DFT results

At the r2SCAN+rVV10 level, C22H32F12N8P2Pd (P-1) shows a mean Bader charge (N) of -1.33 e, a mean Bader charge (H) of 0.08 e, a mean Bader charge (Pd) of 0.51 e, a mean Bader charge (C) of 0.43 e, a mean Bader charge (P) of 4.00 e and a mean Bader charge (F) of -0.83 e. According to r2SCAN meta-GGA, rhombohedral gallium fluoride has a mean Bader charge (Ga) of 2.25 e and a mean Bader charge (F) of -0.75 e.